{"compound": "orthorhombic Sb₂Se₃", "space_group": "Pnma", "system": "C at an interstitial site (Cᵢ)", "method": "DD-RSH-CAM", "nearest-neighbour C–Se distance, charge state +4 [angstrom]": 1.78, "nearest-neighbour C–Se distance, charge state +2 [angstrom]": 1.97, "nearest-neighbour C–Se distance, charge state -2 [angstrom]": 1.91}